clean Co(0001), reaction Ru(PhEt)(Et-chd) → Ru(Et-chd)* + PhEt* (Ru(PhEt)(Et-chd) = (1-ethyl-1,4-cyclohexadiene)(ethylbenzene)ruthenium), cell footprint 1.47 nm²
functional: RPBE//r²SCAN+rVV10
remark: r2SCAN+rVV10 missed its lab check on barriers; from a constrained structure, not a true saddle
apparent activation energy relative to the separated reactants: 1.03 eV

clean W(110), reaction [C8H18O3P]H* + HfCl4 → [C8H18O3P]HfCl3* + HCl at a full inhibitor layer of octylphosphonic acid (bound by OctPO3H2 → PC8H18O3* + ½ H2; 5.4 per nm²), cell footprint 1.48 nm²
functional: optB88-vdW//r²SCAN+rVV10
remark: not checked against measurements; from a constrained structure, not a true saddle
apparent activation energy relative to the separated reactants: 3.93 eV
transition-state energy relative to the adsorbed state: 4.58 eV

clean (100)-oriented TiN surface, reaction Mo(PhEt)2 → Mo(PhEt)* + PhEt* (Mo(PhEt)2 = bis(ethylbenzene)molybdenum) at a full inhibitor layer of butanal (bound by butanal → C4H7O* + ½ H2; 5.6 per nm²), less one molecule per cell,, cell footprint 1.78 nm²
functional: r²SCAN+rVV10
remark: not checked against measurements; from a constrained structure, not a true saddle
apparent activation energy relative to the separated reactants: 7.54 eV
TS energy on the inhibited surface relative to that on the uninhibited surface, each at its best site: 7.56 eV

distorted bare cubic TaN(100) surface, reaction [C5H4N]* + HfCl4 → Cl* + [C5H4N]HfCl3* at a full inhibitor layer of pyridine (bound by pyridine → C5H4N* + ½ H2; 5.2 per nm²), cell footprint 1.54 nm²
functional: rev-vdW-DF2//r²SCAN+rVV10
remark: not checked against measurements; from a constrained structure, not a true saddle; the ideal slab's distortion is peculiar to this cell; the reference layer relaxed to a lower form
apparent activation energy relative to the separated reactants: 3.88 eV

clean Ru(0001), reaction [C6H6N]* + Si(OH)(OtBu)3 → OH* + [C6H6N]Si(OtBu)3* (Si(OH)(OtBu)3 = tris(tert-butoxy)(hydroxy)silane) at a full inhibitor layer of aniline (bound by aniline → C6H6N* + ½ H2; 1.9 per nm²), cell footprint 1.57 nm²
functional: rev-vdW-DF2//r²SCAN+rVV10
remark: not checked against measurements; an unconfirmed saddle
apparent activation energy relative to the separated reactants: 0.12 eV
transition-state energy relative to the adsorbed state: 1.49 eV

disordered RuO2 layer on Ru(0001), with 3.8 OH per nm² (a model of ruthenium's native oxide), reaction O-H* + Ru(EtCp)2 → O-Ru(EtCp)* + EtCpH (Ru(EtCp)2 = bis(ethylcyclopentadienyl)ruthenium) at a full inhibitor layer of acetylacetone (enol) (bound by Hacac + OH* → C5H7O2* + H2O; 2.5 per nm²), cell footprint 1.57 nm²
functional: rev-vdW-DF2//r²SCAN+rVV10
remark: not checked against measurements; its electronic state is in doubt; one patch of a glass that a learned potential made
apparent activation energy relative to the separated reactants: 2.48 eV
transition-state energy relative to the adsorbed state: 3.61 eV
TS energy on the inhibited surface relative to that on the uninhibited surface, each at its best site: 2.02 eV
reaction energy from the separated reactants to the adsorbed products: 1.99 eV
net reaction energy with reactants and products at infinite separation: 1.39 eV

(0001)-oriented wurtzite ZnO with a hydroxyl-terminated surface carrying 5.6 bridged OH groups/nm², reaction [C6H5N]H* + Ru(EtCp)2 → [C6H5N]Ru(EtCp)* + EtCpH (Ru(EtCp)2 = bis(ethylcyclopentadienyl)ruthenium) at a full inhibitor layer of aniline (bound by aniline + OH* → C6H6N* + H2O; 4.9 per nm²), less one molecule per cell,, cell footprint 1.44 nm²
functional: HSE06-D3(BJ)//r²SCAN+rVV10
remark: not checked against measurements; from a constrained structure, not a true saddle; the polar slab has an unscreened field
apparent activation energy relative to the separated reactants: 6.35 eV
transition-state energy relative to the adsorbed state: 7.11 eV

bare Cu(111), reaction [C4H11O3Si]H* + Ru(EtCp)2 → [C4H11O3Si]Ru(EtCp)* + EtCpH (Ru(EtCp)2 = bis(ethylcyclopentadienyl)ruthenium) at a full inhibitor layer of butyltrihydroxysilane (bound by Si(nBu)(OH)3 → SiC4H11O3* + ½ H2; 5.4 per nm²), 1.48 nm² cell
functional: r²SCAN+rVV10
remark: not checked against measurements; from a constrained structure, not a true saddle; the reference layer relaxed to a lower form
apparent activation energy relative to the separated reactants: 6.60 eV
transition-state energy relative to the adsorbed state: 7.14 eV

Mo(110) with a (2×1) overlayer of 0.5 ML O in threefold hollow sites, reaction Ru(tmm)(CO)3 → RuC6H6O2* + CO* (Ru(tmm)(CO)3 = tricarbonyl(trimethylenemethane)ruthenium) at a full inhibitor layer of butanethiol (bound by BuSH → C4H9S* + ½ H2; 5.0 per nm²), cell footprint 1.82 nm²
functional: r²SCAN+rVV10
remark: not checked against measurements; a structure isn't fully relaxed; from a constrained structure, not a true saddle
apparent activation energy relative to the separated reactants: 3.19 eV
transition-state energy relative to the adsorbed state: 3.75 eV
TS energy on the inhibited surface relative to that on the uninhibited surface, each at its best site: 3.65 eV

amorphous SiO2 with 4.1 OH/nm², reaction [C10H22Si]H* + RuO4 → [C10H22Si]ORuO2(OH)* at a full inhibitor layer of (dimethylamino)dimethyl(octyl)silane (bound by SiMe2(nOct)(NMe2) + H* → SiC10H23* + C2H7N; 2.8 per nm²), less one molecule per cell,, cell footprint 1.45 nm²
functional: rev-vdW-DF2//r²SCAN+rVV10
remark: not checked against measurements; one patch of a glass that a learned potential made; the reference layer relaxed to a lower form; the slab has a lower form
apparent activation energy relative to the separated reactants: 0.61 eV
transition-state energy relative to the adsorbed state: 0.99 eV
reaction energy from the separated reactants to the adsorbed products: -0.84 eV

Cl/Si0.5Ge0.5(100)-(2×1) (two Cl per dimer, one on each atom), reaction Cl* + SiH3Cl → H* + SiH2Cl2, cell footprint 1.22 nm²
functional: ωB97M-V//r²SCAN+rVV10 with a CCSD(T) cluster correction
remark: r2SCAN+rVV10 missed its lab check on barriers; one random arrangement of the alloy
apparent activation energy relative to the separated reactants: 1.38 eV

amorphous Si2N2O surface terminated with 1.7 NH2, 3.4 OH and 3.4 NH groups per nm², reaction N-H* + Hf(OtBu)4 → N-Hf(OtBu)3* + tBuOH (Hf(OtBu)4 = tetrakis(tert-butoxo)hafnium), cell footprint 1.18 nm²
functional: HSE06-D3(BJ)//r²SCAN+rVV10
remark: r2SCAN+rVV10 missed its lab check on barriers; crowded by its periodic images; its edge-sharing tetrahedra may be unusually reactive; one patch of a glass that a learned potential made; the slab has a lower form
apparent activation energy relative to the separated reactants: -0.66 eV

amorphous HfO2 with 6.7 OH/nm², reaction [C6H4N3]* + Hf(NMe2)4 → NMe2* + [C6H4N3]Hf(NMe2)3* (Hf(NMe2)4 = tetrakis(dimethylamido)hafnium) at a full inhibitor layer of benzotriazole (bound by benzotriazole + OH* → C6H4N3* + H2O; 4.2 per nm²), cell footprint 1.19 nm²
functional: ωB97M-V//r²SCAN+rVV10
remark: not checked against measurements; from a constrained structure, not a true saddle; one patch of a glass that a learned potential made
apparent activation energy relative to the separated reactants: 1.41 eV
transition-state energy relative to the adsorbed state: 2.39 eV

native cobalt oxide, modelled as wurtzite CoO(0001) with 5.7 bridging OH/nm², reaction MoO2Br2 → MoO2Br* + Br* (with one of the surface's O pulled off it and onto the Mo in the product's settled form), cell footprint 1.40 nm²
functional: r²SCAN+rVV10
remark: this method missed its lab check on barriers; a lower path may exist; an unconfirmed saddle
apparent activation energy relative to the separated reactants: -2.17 eV

hydroxylated ZrO2(-111) in the monoclinic phase, with 4.5 bridging OH/nm², reaction O-H* + Zr(NMe2)4 → O-Zr(NMe2)3* + HNMe2 (Zr(NMe2)4 = tetrakis(dimethylamido)zirconium) at a full inhibitor layer of acetylacetone (enol) (bound by Hacac + OH* → C5H7O2* + H2O; 3.0 per nm²), cell footprint 1.33 nm²
functional: optB88-vdW//r²SCAN+rVV10
remark: not checked against measurements; the inhibitors move aside, over an unknown barrier
apparent activation energy relative to the separated reactants: 1.83 eV
transition-state energy relative to the adsorbed state: 2.67 eV
TS energy on the inhibited surface relative to that on the uninhibited surface, each at its best site: 4.17 eV
reaction energy from the separated reactants to the adsorbed products: 1.81 eV
net reaction energy with reactants and products at infinite separation: 0.88 eV

amorphous WO3 with 4.1 OH per nm² (a model of tungsten's native oxide), reaction [C4H9O3P]H* + MoO2Cl2 → [C4H9O3P]MoO2Cl* + HCl at a full inhibitor layer of butylphosphonic acid (bound by BuPO3H2 + OH* → PC4H10O3* + H2O; 1.4 per nm²), less one molecule per cell,, 1.46 nm² cell
functional: rev-vdW-DF2//r²SCAN+rVV10
remark: not checked against measurements; a lower path may exist; from a constrained structure, not a true saddle; one patch of a glass that a learned potential made; the products lie above the transition state
apparent activation energy relative to the separated reactants: -0.02 eV

amorphous Al2O3 with 7.2 OH/nm², reaction O-H* + InMe3 → O-InMe2* + CH4 (InMe3 = trimethylindium) at a full inhibitor layer of aniline (bound by aniline + OH* → C6H6N* + H2O; 4.5 per nm²), less one molecule per cell,, cell footprint 1.11 nm²
functional: ωB97M-V//r²SCAN+rVV10
remark: not checked against measurements; one patch of a glass that a learned potential made; the slab has a lower form
apparent activation energy relative to the separated reactants: 0.19 eV
transition-state energy relative to the adsorbed state: 1.44 eV
TS energy on the inhibited surface relative to that on the uninhibited surface, each at its best site: 0.97 eV
reaction energy from the separated reactants to the adsorbed products: -1.46 eV
net reaction energy with reactants and products at infinite separation: -1.66 eV

amorphous MoO3 with 4.1 OH/nm² (model of the native oxide on Mo), reaction [C5H5N]* + Ru(tmm)(CO)3 → [C5H5N]Ru(tmm)(CO)2* + CO (Ru(tmm)(CO)3 = tricarbonyl(trimethylenemethane)ruthenium) at a full inhibitor layer of pyridine (bound by pyridine → C5H4N* + H*; 2.0 per nm²), cell footprint 1.46 nm²
functional: HSE06-D3(BJ)//r²SCAN+rVV10
remark: not checked against measurements; a structure isn't fully relaxed; from a constrained structure, not a true saddle; one patch of a glass that a learned potential made
apparent activation energy relative to the separated reactants: 1.49 eV
transition-state energy relative to the adsorbed state: 2.44 eV

hydroxyl-covered hexagonal La2O3(0001) (OH coverage 10.0 nm⁻²), reaction O-H* + Hf(NMe2)4 → O-Hf(NMe2)3* + HNMe2 (Hf(NMe2)4 = tetrakis(dimethylamido)hafnium) at a full inhibitor layer of butanethiol (bound by BuSH + OH* → C4H9S* + H2O; 5.8 per nm²), cell footprint 1.20 nm²
functional: HSE06-D3(BJ)//r²SCAN+rVV10
remark: not checked against measurements; from a constrained structure, not a true saddle; the slab has a lower form; the surface has many forms, and lower ones may exist
apparent activation energy relative to the separated reactants: 9.87 eV
transition-state energy relative to the adsorbed state: 10.48 eV
TS energy on the inhibited surface relative to that on the uninhibited surface, each at its best site: 11.79 eV

clean Rh(111), reaction [C4H9S]* + HfCl4 → Cl* + [C4H9S]HfCl3 at a full inhibitor layer of butanethiol (bound by BuSH → C4H9S* + ½ H2; 7.0 per nm²), less one molecule per cell,, cell footprint 0.99 nm²
functional: optB88-vdW//r²SCAN+rVV10
remark: not checked against measurements; a higher saddle may lie on the way; from a constrained structure, not a true saddle; its electronic state is in doubt; r2SCAN+rVV10's magnetism here may be an artefact; the reference layer relaxed to a lower form
apparent activation energy relative to the separated reactants: 2.55 eV
transition-state energy relative to the adsorbed state: 3.07 eV

(2×1)-reconstructed Si(100) with each dimer capped by one NH2 and one H (NH2 groups all on the same side of the row), reaction Si-H* + Hf(MeCp)2Me(OMe) → Si-Hf(MeCp)2(OMe)* + CH4 (Hf(MeCp)2Me(OMe) = methoxo(methyl)bis(methylcyclopentadienyl)hafnium), cell footprint 1.18 nm²
functional: ωB97M-V//r²SCAN+rVV10
remark: r2SCAN+rVV10 missed its lab check on barriers
apparent activation energy relative to the separated reactants: 0.91 eV

clean CoSi2(111) terminated by a Si-Co-Si trilayer, reaction [C4H9S]* + Hf(NMe2)4 → NMe2* + [C4H9S]Hf(NMe2)3 (Hf(NMe2)4 = tetrakis(dimethylamido)hafnium) at a full inhibitor layer of butanethiol (bound by BuSH → C4H9S* + H*; 3.6 per nm²), cell footprint 1.10 nm²
functional: rev-vdW-DF2//r²SCAN+rVV10
remark: not checked against measurements; a higher saddle may lie on the way; from a constrained structure, not a true saddle; the true top may be higher
apparent activation energy relative to the separated reactants: 2.87 eV
transition-state energy relative to the adsorbed state: 3.60 eV